Calculated properties

| Crystal | Case | Method | Remark | Theoretical mean energy of the majority-spin C p level in the gap (above the valence band edge) [eV] | Theoretical bottom of the majority-spin C p level in the gap (above the valence band edge) [eV] | Theoretical top of the majority-spin C p level in the gap (above the valence band edge) [eV] | Filling of the majority-spin C p level in the gap [%] | Share on C of the majority-spin C p level in the gap [%] |
|---|---|---|---|---|---|---|---|---|
| InAlP2:C (P-4m2, [C] = 6.8×10²⁰ cm⁻³, 6.25% of In sites) | chemically ordered alloy, neutral supercell dopants, host r2SCAN lattice constants, m site symmetry, SOC neglected | r2SCAN | not checked against measurements; another form is close in energy, and other methods may prefer it | 0.36 | 0.30 | 0.41 | 100 | 30 |